{"compound": "Pd3TlPbS2", "space_group": "R-3m", "method": "r2SCAN meta-GGA", "net moment [μB per atom]": 0.0}
{"compound": "Rb2Pt3S4", "space_group": "Fmmm", "method": "HSE06 hybrid DFT", "calculated least direct gap [eV]": 2.55}
{"compound": "CsMoF4", "space_group": "P4/mmm", "method": "r²SCAN linear response, mean field", "mean-field Néel temperature by linear response [K]": 358}
{"compound": "Li2EuSiO4", "space_group": "I-42m", "method": "PBEsol with Hubbard-I f levels", "calculated gap in the Hubbard-I limit, where it is zero or a 4f level sets it [eV]": 2.8}
{"compound": "ZrCo2CuB2", "space_group": "Cmmm", "method": "r2SCAN meta-GGA", "calculated band gap [eV]": 0.0}
{"compound": "NiAuPbSn", "space_group": "P3m1", "method": "r2SCAN meta-GGA", "bulk modulus [GPa]": 93}
{"compound": "PtTh2Cl2", "space_group": "P-3m1", "method": "r²SCAN+rVV10", "net moment [μB per atom]": 0.0}
{"compound": "Sr3NiH2O3", "space_group": "Pmm2", "method": "r2SCAN meta-GGA", "largest atomic moment [μB]": 1.27, "magnetisation [T]": 0.00, "lead of parallel spins over the best other order [meV per magnetic atom]": -245}